First-principles data

At the optB88-vdW//rev-vdW-DF2 level, N$_{2}$* on Cl-precovered Ru(0001), 5.9 Cl nm⁻² (supercell area of 1.02 nm²) (remark: the same calculation in rev-vdW-DF2 missed its lab check on clean surfaces) shows a surface binding energy of the adsorbate, E$_{b}$ (negative if bound) of -0.82 eV and an adsorption energy relative to that on the clean surface (positive = destabilized) of -0.09 eV.
At the rev-vdW-DF2 level, the CH$_{3}$ adsorbate on the Rh(111) slab with a pre-existing adlayer of 1.9 Cp rings/nm² (supercell area of 1.57 nm²) (remark: this method missed its lab check on clean surfaces) shows a surface binding energy of the adsorbate, E$_{b}$ (negative if bound) of -2.00 eV.
According to r2SCAN+rVV10//rev-vdW-DF2, a Si$_{2}$Cl$_{6}$ adsorbate on Si-terminated NiSi$_{2}$(111) bearing 15.6 Ni atoms nm⁻² (supercell area of 1.15 nm²) (remark: the same calculation in rev-vdW-DF2 missed its lab check on clean surfaces) has a surface binding energy of the adsorbate, E$_{b}$ (negative if bound) of -1.31 eV.
According to rev-vdW-DF2, Ni(Me-amd)2 adsorbed on Al/Ni-terminated NiAl(110) precovered with 12.2 Al per nm² (1.64 nm² cell, Me-amd: N,N'-dimethylacetamidinate) (remark: this method missed its lab check on clean surfaces; the surface itself rearranges; an adsorbed state may be short-lived) has a surface binding energy of the adsorbate, E$_{b}$ (negative if bound) of -4.80 eV and an adsorption energy relative to that on the clean surface (positive = destabilized) of -1.47 eV.
At the ωB97M-V//r2SCAN+rVV10 level, EtSH adsorbed on fluorinated wurtzite ZnO(0001), with 5.6 bridging F per nm² (coverage 0.92 per nm², intact) (remark: not checked against measurements; the slab has an unscreened polarization field; a bond of the surface opens) shows an adsorption energy, negative when adsorption is favourable of -1.09 eV.
According to optB88-vdW//rev-vdW-DF2, Si$_{2}$H$_{6}$* on CsCl-structured RuSi(110), Ru/Si-terminated, precovered with 13.4 O nm⁻² (supercell area of 0.97 nm²) (remark: the same calculation in rev-vdW-DF2 missed its lab check on clean surfaces; the surface itself rearranges; it may split as it lands; the layer has a lower arrangement that the search missed; may include a further rebuilding of the surface) has a surface binding energy of the adsorbate, E$_{b}$ (negative if bound) of -0.53 eV.
According to rev-vdW-DF2, Ir(CH$_{2}$CHCH$_{2}$)(CO)$_{3}$(ads) on Ir(100) (remark: this method missed its lab check) has a surface binding energy of the adsorbate, E$_{b}$ (negative if bound) of -5.11 eV and a formation energy referenced to solid Ir and gas-phase CH$_{4}$, H$_{2}$O and H$_{2}$ of 4.59 eV.
At the HSE06-D3//r2SCAN+rVV10 level, Ta(NMe2)5 adsorbed on a free monolayer of WS2 (coverage 0.72 per nm², intact) (remark: not checked against measurements) shows an adsorption energy, negative when adsorption is favourable of -1.18 eV.